First-principles data

According to PET-OMAD-S (machine-learned potential), the neutral tungsten vacancy (V_W) (site 3 of 3) in MoNbW6 in P4/mmm (32-atom supercell, referenced to the pure elements) has a formation energy of 3.37 eV.
At the LDA level, N2ScY in R3m shows a calculated gap between filled and empty levels of 0.000 eV.